First-principles data

Calculations on O adatom on free-standing monolayer 2H-WS₂ with HSE06 (remark: not checked against measurements) yield a binding energy of the free neutral atom to the sheet (positive if bound) of 2.90 eV. With HSE06, we obtain for S adatom on free-standing monolayer 2H-MoS₂ (remark: not checked against measurements) a binding energy of the free neutral atom to the sheet (positive if bound) of 1.67 eV. Calculations on Sn adatom on free-standing monolayer 2H-WSe₂ with r²SCAN+rVV10 (remark: not checked against measurements) yield a binding energy of the free neutral atom to the sheet (positive if bound) of 0.98 eV.